Simulation summary

Task: estimate the DFT (r2SCAN) result for ordered Mg₂Sn₀.₅Ge₀.₅ [R3̄m, rhombohedral].
Answer: band gap pressure coefficient -15.7 meV/GPa, computed derivative of the band gap with respect to ln V 0.79 eV, computed slope of the minimum direct gap vs. ln(V/V0) -4.11 eV and bulk modulus 50.4 GPa

Task: estimate the r2SCAN+U result for Mg3FeSi2O8 [Pmc21].
Answer: band gap pressure coefficient 9.1 meV/GPa, computed derivative of the band gap with respect to ln V -1.20 eV, computed slope of the minimum direct gap vs. ln(V/V0) -1.20 eV, volume scaling exponent of the magnetic moment 0.01 and bulk modulus 133 GPa
In experiments on Mg1.5Fe0.5SiO4 (alloy, wadsleyite, Imma), the bulk modulus is 173 GPa (298 K, isothermal).

Q: What does DFT (r2SCAN) give for thermessaite (K₂Al(SO₄)F₃)?
A: The band gap pressure coefficient is 145 meV/GPa, the computed derivative of the band gap with respect to ln V is -5.34 eV, the computed slope of the minimum direct gap vs. ln(V/V0) is -5.36 eV and the bulk modulus is 36.8 GPa.

Task: estimate the DFT (r2SCAN) result for Mg₂InTaO₆ [R3, rhombohedral].
Answer: band gap pressure coefficient 19.1 meV/GPa, computed derivative of the band gap with respect to ln V -3.23 eV, computed slope of the minimum direct gap vs. ln(V/V0) -3.51 eV and bulk modulus 169 GPa

Task: estimate the DFT (r2SCAN) result for Sr₆ScGa(BO₃)₆ [R3̄, rhombohedral].
Answer: band gap pressure coefficient 31.2 meV/GPa, computed derivative of the band gap with respect to ln V -2.98 eV, computed slope of the minimum direct gap vs. ln(V/V0) -2.98 eV and bulk modulus 95.4 GPa

Task: estimate the DFT (r2SCAN) result for K₂N₂SO₅ [Pnma, orthorhombic].
Answer: band gap pressure coefficient -22.9 meV/GPa, computed derivative of the band gap with respect to ln V 0.72 eV, computed slope of the minimum direct gap vs. ln(V/V0) 0.68 eV and bulk modulus 31.3 GPa

Q: What does r2SCAN+rVV10 give for Ba2MnTe3 [Cmcm]?
A: The band gap pressure coefficient is -118 meV/GPa, the computed derivative of the band gap with respect to ln V is 2.76 eV, the computed slope of the minimum direct gap vs. ln(V/V0) is 1.75 eV, the volume scaling exponent of the magnetic moment is 0.05 and the bulk modulus is 23.4 GPa.

Task: estimate the r2SCAN+U result for Zn₄CoO₅ [P3m1, trigonal].
Answer: band gap pressure coefficient 4.5 meV/GPa, computed derivative of the band gap with respect to ln V -0.67 eV, computed slope of the minimum direct gap vs. ln(V/V0) -0.80 eV, volume scaling exponent of the magnetic moment 0.12 and bulk modulus 149 GPa

Task: estimate the DFT (r2SCAN) result for BaPt(SO₄)₂ [C2/m, monoclinic].
Answer: band gap pressure coefficient -21.7 meV/GPa, computed derivative of the band gap with respect to ln V 0.46 eV, computed slope of the minimum direct gap vs. ln(V/V0) 0.44 eV and bulk modulus 21.2 GPa

Q: What does DFT (r2SCAN) give for Ca₄SmO(BO₃)₃ [Cm, monoclinic] (remark: 4f levels left out)?
A: The band gap pressure coefficient is 55.0 meV/GPa, the computed derivative of the band gap with respect to ln V is -5.89 eV, the computed slope of the minimum direct gap vs. ln(V/V0) is -5.89 eV and the bulk modulus is 107 GPa.

Q: What does r2SCAN+rVV10 give for C₁₂H₂₆Cl₂N₂O₄Pd [P1̄, triclinic]?
A: The band gap pressure coefficient is 34.1 meV/GPa, the computed derivative of the band gap with respect to ln V is -0.55 eV, the computed slope of the minimum direct gap vs. ln(V/V0) is -0.74 eV and the bulk modulus is 16.0 GPa.

Task: estimate the r2SCAN+U+rVV10 result for NiTeO₄ [P2/m, monoclinic].
Answer: band gap pressure coefficient -26.5 meV/GPa, computed derivative of the band gap with respect to ln V 1.18 eV, computed slope of the minimum direct gap vs. ln(V/V0) 1.18 eV, volume scaling exponent of the magnetic moment 0.00 and bulk modulus 44.6 GPa